r²SCAN predicts that NiCuGa$_6$ in Cmmm has a hyperbolic spectral bandwidth Δ(ħω) of 0.00 eV and a mean imaginary dielectric constant ε₂ due to interband transitions at wavelengths of 800 to 2500 nm of 38. r²SCAN predicts that CaNiGe$_2$ in Immm has a hyperbolic spectral bandwidth Δ(ħω) of 0.00 eV and a mean imaginary dielectric constant ε₂ due to interband transitions at wavelengths of 800 to 2500 nm of 33. r²SCAN predicts that PtIn$_3$ in Pnma has a hyperbolic spectral bandwidth Δ(ħω) of 0.00 eV and a mean imaginary dielectric constant ε₂ due to interband transitions at wavelengths of 800 to 2500 nm of 53. r²SCAN predicts that Y$_3$Cu$_2$Au in P4/mmm has a hyperbolic spectral bandwidth Δ(ħω) of 0.00 eV and a mean imaginary dielectric constant ε₂ due to interband transitions at wavelengths of 800 to 2500 nm of 30. r²SCAN predicts that Y$_3$Ag$_3$In$_8$ in Immm has a hyperbolic spectral bandwidth Δ(ħω) of 0.00 eV and a mean imaginary dielectric constant ε₂ due to interband transitions at wavelengths of 800 to 2500 nm of 44. r²SCAN gives ordered Hf$_{0.2}$Zr$_{0.8}$ in Imma a hyperbolic spectral bandwidth Δ(ħω) of 0.00 eV and a mean imaginary dielectric constant ε₂ due to interband transitions at wavelengths of 800 to 2500 nm of 44. r²SCAN predicts that LiPdPb in P6$_3$/mmc has a hyperbolic spectral bandwidth Δ(ħω) of 0.00 eV and a mean imaginary dielectric constant ε₂ due to interband transitions at wavelengths of 800 to 2500 nm of 32. r²SCAN gives MgAgAl$_4$ in C2/m a hyperbolic spectral bandwidth Δ(ħω) of 0.00 eV and a mean imaginary dielectric constant ε₂ due to interband transitions at wavelengths of 800 to 2500 nm of 53. r²SCAN gives Ba$_2$Mg$_5$Ag$_4$ in Fmmm a hyperbolic spectral bandwidth Δ(ħω) of 0.00 eV and a mean imaginary dielectric constant ε₂ due to interband transitions at wavelengths of 800 to 2500 nm of 45. r²SCAN gives SrIr$_4$In$_8$ in I4/mmm a hyperbolic spectral bandwidth Δ(ħω) of 0.01 eV and a mean imaginary dielectric constant ε₂ due to interband transitions at wavelengths of 800 to 2500 nm of 39. r²SCAN predicts that Ti2MoRh in P4/mmm has a hyperbolic spectral bandwidth Δ(ħω) of 0.00 eV and a mean imaginary dielectric constant ε₂ due to interband transitions at wavelengths of 800 to 2500 nm of 52. r²SCAN gives Cu$_3$Ga$_4$ in C2/m a hyperbolic spectral bandwidth Δ(ħω) of 0.00 eV and a mean imaginary dielectric constant ε₂ due to interband transitions at wavelengths of 800 to 2500 nm of 46.